Compound  Space group  Functional  Remark  E$_{form}$ [eV per atom]  experimental value
ordered LiBa$_{0.5}$Sr$_{0.25}$Ca$_{0.25}$Bi  C2/m  HSE  -  -0.97  -
Ga5 Hf3  Pmmm  LDA  doubtful: it includes the strain energy of another functional's geometry  -0.49  -
Ge2 Ni2 Pt1 Ru1  P4mm  GGA-PBEsol  -  -0.29  -
alpha-ThSi2-type LaSi$_2$  I4$_1$/amd  TM  -  -0.79  formation enthalpy = -183 kJ/mol (298 K)